{"compound": "amorphous InGaZnO4 of low density (5.24 g/cm³)", "system": "In atom (bonded to 5 O; 3.31 Å from the defect) at an O vacancy holding one H (charge +1; as H on metal; the missing O was bonded to 2 In and 2 Zn; nearest metals In at 2.2 Å, Zn at 2.3 Å, Zn at 3.2 Å, In at 3.3 Å and Ga at 3.5 Å)", "method": "LAK on r²SCAN geometries", "remark": "such values missed their lab check, which had only other elements; a learned potential made the glass; includes a lasting rearrangement of the glass", "¹¹⁵In nuclear quadrupole coupling constant (C_Q) [MHz]": -310}